* gamma-WO₃: PBE formation energy -2.17 eV per atom; vs experimental value: formation enthalpy = -842.7 kJ/mol (monoclinic, 298 K)
* monoclinic GeSi₃O₈ (space group C2/m, no. 12), at 4 GPa: HSE06@PBE calculated smallest direct gap 6.114 eV
* GeTiO4 (space group P63): PBE (remark: doubtful) hole mass (harmonic mean over directions) 2.839 m_e
* orthorhombic ZnMg₁₀As (space group Amm2, no. 38): PBEsol volume 20.9 Å³ per atom